Computed values

Crystal	Symmetry	System	Theory	Remark	E_f [eV]
tetragonal Mg-Pt-Al compound MgPt9Al2	P4/mmm, no. 123	neutral vacancy on the Pt sublattice (site 1 of 4), 48-atom supercell, elemental reference states	DFT (r2SCAN)	-	1.9
monoclinic Sc4BBrCl4	C2/m, no. 12	neutral vacancy on the Sc sublattice (next to 1 B and 5 Cl), 30-atom supercell, elemental reference states	PET-OMAD-S (machine-learned potential)	-	2.1
tetragonal Ti-W-Ru-Co compound TiWRu3Co3	P-4m2, no. 115	neutral Ru-on-Ti antisite defect, 32-atom supercell, elemental reference states	hybrid DFT (HSE06)	doubtful: it includes the strain energy of another functional's geometry	2.1
tetragonal Sc-Zr-Ga compound Sc3ZrGa12	P4/mmm, no. 123	neutral vacancy on the Sc sublattice (site 1 of 2), 32-atom supercell, elemental reference states	DFT (PBEsol)	-	2.6
trigonal V3CoNi2Si3 (vanadium cobalt nickel silicide)	P3m1, no. 156	neutral vacancy on the Ni sublattice (next to 1 Si and 7 V), 36-atom supercell, elemental reference states	SevenNet-0 (machine-learned potential)	-	1.0
trigonal Hf2TaS3Se3	P3m1, no. 156	neutral S-on-Hf antisite defect (site 1 of 2), 36-atom supercell, elemental reference states	DFT (r2SCAN)	doubtful: it includes the strain energy of another functional's geometry	6.3
triclinic Pb3SeTe2	P-1, no. 2	neutral vacancy on the Te sublattice (site 2 of 3), 24-atom supercell, elemental reference states	PET-OMAD-S (machine-learned potential)	-	2.1
orthorhombic Pt-Pd compound Pt3Pd13	Amm2, no. 38	neutral vacancy on the Pd sublattice (site 6 of 7), 32-atom host supercell, Pt-rich regime	SOGGA11	doubtful: it includes the strain energy of another functional's geometry	1.0
rhombohedral Ca2Ir3Si (calcium iridium silicide)	R-3m, no. 166	neutral vacancy on the Ca sublattice, 24-atom supercell, elemental reference states	BEEF-vdW	-	2.8
tetragonal CsPb2F5 (cesium lead fluoride)	I4/mmm, no. 139	neutral O in an interstitial position, 32-atom supercell, elemental reference states	hybrid DFT (HSE06)	-	1.5
LaAgGa2Al	I-4m2	neutral Ag interstitial, 25-atom cell, from the pure elements	r2SCAN-L	doubtful: it includes the strain energy of another functional's geometry	2.9
monoclinic ordered Sc0.125In0.75Ga0.125N	Pm, no. 6	neutral Ga-on-In antisite defect (site 5 of 6), 32-atom supercell, elemental reference states	DFT (PBEsol)	-	-0.9